Simulation summary

1. Ge3CSi12 in I-4m2: PBEsol mass density 3.074 g cm⁻³, nearest-neighbor distance averaged over all atoms 2.236 Å, lattice constant a 7.569 Å, c-axis lattice parameter 10.69 Å, mean bond length at the Ge site for 4-fold coordination 2.372 Å, mean bond length at the C site for 4-fold coordination 2.063 Å
2. Mg3Se2S in Cmc21: r2SCAN mass density 2.920 g cm⁻³, nearest-neighbor distance averaged over all atoms 2.491 Å, lattice constant a 12.46 Å, cell length b 7.185 Å, c-axis lattice parameter 6.680 Å, mean bond length at the Mg site for 4-fold coordination 2.531 Å
3. Sn3Si2CGe4 in Imm2: PBEsol mass density 5.324 g cm⁻³, nearest-neighbor distance averaged over all atoms 2.287 Å, lattice constant a 3.992 Å, cell length b 19.91 Å, c-axis lattice parameter 5.610 Å, average nearest-neighbor distance for silicon atoms 1.893 Å
4. trigonal HfZrSn₃S₅Se₅ in P3m1: PBE+D3(BJ) mass density 5.530 g cm⁻³, nearest-neighbor distance averaged over all atoms 2.625 Å, lattice constant a 3.721 Å, c-axis lattice parameter 29.58 Å, mean bond length at the Zr site for 6-fold coordination 2.574 Å, mean bond length at the Hf site for 6-fold coordination 2.619 Å